Ta2O5 (C2) | r2SCAN+rVV10 | net spin moment 0.00 μB/atom
YMgCBr (P3̄m1) | HSE06+D3 | enthalpy of formation -0.93 eV atom⁻¹